Computed values

crystal & symmetry & case & functional & remark & result \\
\hline
ZnB6N6 & P-1 & V_N⁰, N-rich growth conditions & r2SCAN meta-GGA & - & ΔE_f 7.05 eV \\
MoSi62As & R3m & - & r2SCAN meta-GGA & the magnetic order is undecided & net spin moment 0.02 Bohr magnetons per atom \\
Mo3Se4 & R-3 & (3-1-21) slab & r2SCAN meta-GGA & - & surface energy 0.40 J m-2 \\
InScSe2 & P63/mmc & - & r2SCAN meta-GGA & - & net spin moment 0.00 Bohr magnetons per atom \\
ZnY2F8 & P21/c & - & r2SCAN meta-GGA & - & high-frequency dielectric constant ε_∞ (r2SCAN) 2.47 \\
Mo2Ti & P-3m1 & - & r2SCAN meta-GGA & - & rigidity modulus 53 GPa; elastic modulus 146 GPa \\
Mn6Sr5NaO18 & P63/mcm & - & r2SCAN meta-GGA & - & rigidity modulus 74 GPa; elastic modulus 189 GPa \\
Hf2Au2AgNaO6 & C2/m & (110) slab & r2SCAN meta-GGA & - & surface energy 0.85 J m-2 \\
GdGe17Si6O47F & P1 & - & r2SCAN meta-GGA & - & crystal density 3.96 g/cc; decomposition energy ΔE_d (compound minus competing phases) 88 meV atom⁻¹; cohesive energy 5.36 eV per atom \\
InBiO4 & P2/c & - & r2SCAN meta-GGA & - & formation energy -1.30 eV per atom \\
BaNi2As2O8 & R-3 & - & r2SCAN meta-GGA & - & crystal density 5.28 g/cc; decomposition energy ΔE_d (compound minus competing phases) -30 meV atom⁻¹; cohesive energy 4.81 eV per atom \\
BaSrMn2O6 & P31m & - & r2SCAN meta-GGA & - & net spin moment 0.00 Bohr magnetons per atom \\
Al31CdAs31Po & R3m & - & r2SCANh & - & net spin moment 0.00 Bohr magnetons per atom \\
ilmenite-type NaNbO3 & R-3 & interstitial H & the study of a defect (r2SCAN, against HSE06's band edges, with one trapped carrier's self-interaction removed) & - & defect formation energy for a midgap Fermi level, minimized over the allowed atomic chemical potentials 0.40 eV \\
KC3H & Imma & - & r2SCAN meta-GGA & - & net spin moment 0.00 Bohr magnetons per atom \\
ThHf2Se6 & P-31m & - & r2SCAN+rVV10 & - & net spin moment 0.00 Bohr magnetons per atom \\
MgRb2SiTe2Se2 & P-421m & (110) slab & r2SCAN+rVV10 & - & semi-local DFT ionization potential (IP) 3.31 eV; semi-local DFT electron affinity (EA) 1.07 eV \\
RhCoSc2Ge2 & P21/m & - & r2SCAN meta-GGA & - & cell volume per atom 16.0 Å³ per atom \\
Pt12La & I4/mmm & - & r2SCAN meta-GGA & - & cell volume per atom 17.0 Å³ per atom \\
filled skutterudite Co4LaP12 & - & - & r2SCAN meta-GGA & - & bulk modulus B 153 GPa \\
Rh4Ti3Te4 & I-42m & - & r2SCAN+rVV10 & - & net spin moment 0.00 Bohr magnetons per atom \\
Ga4MoTi3 & I4/mmm & - & DFT (PBEsol) & - & bulk modulus B 146 GPa \\
TaIrO4 & I41md & - & HSE06 hybrid DFT & - & formation energy -1.97 eV per atom \\
Cu12K3RbSe8 & Pm & - & r2SCAN meta-GGA & - & cell volume per atom 19.9 Å³ per atom \\
Al8Cr7Se20 & C2/m & - & r2SCAN+rVV10 & - & calculated E_gap 0.00 eV \\
BiLi7Se2 & Ibam & V_Se⁰ & r2SCAN meta-GGA & - & total magnetic moment change ΔM upon vacancy formation 0.00 μ_B \\
CdHgAgTe3 & C2/m & - & r2SCAN+rVV10 & - & formation energy -0.16 eV per atom \\
NiAs-type magnesium selenide & - & (21-30) slab & r2SCAN+rVV10 & - & surface energy 0.82 J m-2 \\
beta-strontium hafnium sulfide & - & P_S & the study of a defect (r2SCAN+rVV10, along one configuration coordinate) & - & acceptor-related photoluminescence bandwidth (room temperature) 0.38 eV; defect Huang-Rhys factor S 17.9 \\
AlGa2Ge3As3O18 & P312 & - & r2SCAN meta-GGA & - & net spin moment 0.00 Bohr magnetons per atom \\
Ta2CN & I41/amd & (100) slab, slab: large & learned potential, on a structure that it relaxed and DFT didn't & - & H adsorption energy from a machine-learned potential (geometry optimized with that potential, not DFT) -0.22 eV; S adsorption energy from a machine-learned potential (geometry optimized with that potential, not DFT) -1.23 eV; adsorption energy of H relative to that of S from a machine-learned potential, on a structure relaxed with that potential rather than DFT 1.02 eV \\
InMg2AgS4 & Cm & (010) slab & r2SCAN meta-GGA & - & surface energy 0.52 J m-2 \\